hydrogen-terminated silicon (111) surface (one H per topmost atom) after replacing 7.8 hydrogen atoms per square nanometer with bromine, recoil ejection of Br from the surface, primary knock-on atom Br in the topmost position, 1 Br–Si bond to the slab, directed along the normal toward vacuum, 1.15 nm² cell, 0 K | RPBE on r2SCAN geometries (remark: the same calculation in r2SCAN missed its lab check on differences between elements' cohesive energies) | frozen-atom removal energy (to take neutral Br far away with every atom frozen) 2.92 eV